DFT results

| Crystal | Space group | Method | Volume per atom [Å³ per atom] |
|---|---|---|---|
| IrPdRbO6 | P312 | DFT (r2SCAN) | 16.4 |
| Pu2H2TeSe | P-3m1 | DFT (r2SCAN) | 19.2 |